crystal; space group; system; method; remark; result
Ag2ZnSiS4; Pc; N on S's site, site 2a at 0.61 0.13 0.01, in the growth that favours it most; r2SCAN with HSE06 band edges; further charges may be stable; "formation energy with Fermi level at valence band top (charge +2) 3.19 eV; formation energy with Fermi level at valence band top (charge +1) 3.38 eV; formation energy with Fermi level at valence band top (charge 0) 3.59 eV; formation energy with Fermi level at valence band top (charge -1) 3.73 eV"
CuNb3O8; P21/c; interstitial H, in the growth that favours it most; r2SCAN with HSE06 band edges; further charges may be stable; formation energy with Fermi level in mid gap 1.05 eV
CaSnTeO6; P-31c; (10-12) slab, terminated by 2 O, with O beneath; r²SCAN; -; surface energy 1.08 J/m²
GdCo2Si2; I4/mmm; (101) slab, terminated by a half layer of Gd, with Co beneath; r²SCAN; -; outer atoms move out from slab middle (Gd) -0.15 Å